Task: estimate the r2SCAN result for the (100) surface of Ba2ZrTaO6 (Fm-3m).
Answer: E_vac − E_F 2.0 eV